First-principles data

| formula | system | functional | remark | defect level (0/-1) above EV of 4H-SiC [eV] |
|---|---|---|---|---|
| hydrogen at an interstitial site near the interface of nitrided SiO2 with the polar basal faces of 4H-SiC | 4.7 Å into the 4H-SiC from interface 2, the C face, (000-1), of 4H-SiC against nitrided SiO2, bonded to 1 C at charge +1, bonded to 4 Si at charge -1 | r2SCAN | one site in one model; a metastable level in HSE06; its depth differs with its charge; the same calculation in HSE06 missed its lab check | 0.91 |